Calculated properties

a-SiO2 with an OH site density of 4.1 sites/nm², reaction OH* + Hacac → acac* + H2O (Hacac = acetylacetone (enol)), A = 1.45 nm², P = 10 Pa by transition-state theory on r2SCAN+rVV10 (remark: not checked against measurements; one patch of a glass that a learned potential made; the slab has a lower form) => −k_B d ln k_des/d(1/T) of the gaseous product at 250 °C 0.41 eV, log10 of the pre-exponential factor for product desorption in s⁻¹ at 250 °C 16.0, log10 of the desorption rate constant of the gaseous product in s⁻¹ at 250 °C 12.1